Calculated properties

gas-phase oxidative addition MoCp(CO)(NO) + HBr → MoHCpBr(CO)(NO) | ωB97X-V | Hirshfeld charge of Mo in the first reactant 0.43 e